DFT results

tetragonal AgLuFr2I2Br4 [I4/mmm, No. 139] / DFT (r2SCAN) / CBM effective mass 0.27 m_e
hexagonal YFrTe2 [P6_3/mmc, No. 194] / DFT-LDA / CBM effective mass 0.42 m_e
Cs4AuI2Cl [P2/m] / DFT (PBEsol) (remark: doubtful) / CBM effective mass 0.56 m_e
monoclinic BiSb3Se6 [Cm, No. 8] / HSE06+D3(BJ) / CBM effective mass 0.14 m_e
monoclinic AgPO3 [C2/m, No. 12] / DFT (PBEsol) / CBM effective mass 0.41 m_e
cubic Ca2BrF3 [Pn-3m, No. 224] / DFT (r2SCAN) / CBM effective mass 0.54 m_e
AgTl2TaO4 [Cm] / DFT-LDA / CBM effective mass 0.69 m_e
rhombohedral ZrLa2MgO6 [R-3, No. 148] / SOGGA / CBM effective mass 1.87 m_e
tetragonal InSc2YN4 [P4mm, No. 99] / DFT (r2SCAN) / CBM effective mass 0.31 m_e
trigonal B2Al4P3As3 [P3m1, No. 156] / r2SCAN+D4 / CBM effective mass 0.19 m_e
orthorhombic AlNaH4 [Cmcm, No. 63] / optB88-vdW / CBM effective mass 0.84 m_e
Sn2Te5 [C2/m] / BEEF-vdW (remark: doubtful) / CBM effective mass 0.19 m_e
triclinic NbZnLaBaO6 [P1, No. 1] / DFT (PBEsol) (remark: doubtful) / CBM effective mass 2.00 m_e
CsLiOsO4 [I-4] / DFT (PBEsol) / CBM effective mass 7.27 m_e
tetragonal Cs2TeO4 [I4/mmm, No. 139] / r2SCAN+D3(BJ) / CBM effective mass 0.72 m_e
rhombohedral SrCAs2 [R-3m, No. 166] / DFT (r2SCAN) (remark: doubtful) / CBM effective mass 0.29 m_e
triclinic Al2Cd2ZnTe6 [P1, No. 1] / DFT (PBEsol) / CBM effective mass 0.14 m_e
BeAg2TiS4 [I-42m] / MS1 / CBM effective mass 2.49 m_e
Cs2PtCl2Br2 [Pmm2] / DFT-LDA (remark: doubtful) / CBM effective mass 0.98 m_e
monoclinic PbZnSn4S2Te4 [Cm, No. 8] / DFT (r2SCAN) / CBM effective mass 0.32 m_e
orthorhombic AlGa3P2Sb2 [Amm2, No. 38] / DFT (r2SCAN) (remark: doubtful) / CBM effective mass 0.09 m_e
orthorhombic NaYSTe [Cmmm, No. 65] / DFT (r2SCAN) / CBM effective mass 0.38 m_e
Sr4MgAsP7 [Cm] / DFT (r2SCAN) / CBM effective mass 0.45 m_e
tetragonal AlZnMgCuTe4 [I-4, No. 82] / DFT (PBEsol) / CBM effective mass 0.12 m_e